First-principles data

We ran DFT-r2SCAN on an In atom (bonded to 5 O; 3.69 Å from the defect) at interstitial H (charge -1; as H on metal; nearest metals Ga at 1.6 Å, Zn at 2.0 Å, Ga at 2.8 Å, In at 3.0 Å and Ga at 3.3 Å) in amorphous InGaZnO4 (a-InGaZnO4) (remark: not checked against measurements; a learned potential made the glass; usually not the lowest form at this charge; includes a lasting rearrangement of the glass; without the cell's charged background, about 0.2 eV higher per unit of positive charge; with the core hole its sign may differ) and found that its initial-state In 1s core-level binding energy shift relative to the In average in the defect-free film is 0.10 eV and its initial-state contribution to the In 1s binding energy shift, referenced to the same atom with no defect present is -0.06 eV.